{"formula": "Y7NBr12", "sg": "R-3", "xc": "r2SCAN+rVV10", "Y–N nearest-neighbor distance [Å]": 2.42, "Y–Br nearest-neighbor distance [Å]": 2.83}
{"formula": "IrLa3", "sg": "Pnma, no. 62", "xc": "r2SCAN meta-GGA", "La–Ir nearest-neighbor distance [Å]": 2.81}